cubic perovskite BaTiO3 (sheared by +5.4% between the [110] and [001] axes) was studied in LDA (remark: doubtful), where its reciprocal of the direction-averaged inverse hole effective mass equals 0.562 m_0.

Within WC, InAlO3 (R3c, no. 161) (remark: doubtful) is found to have a reciprocal of the direction-averaged inverse hole effective mass of 2.737 m_0.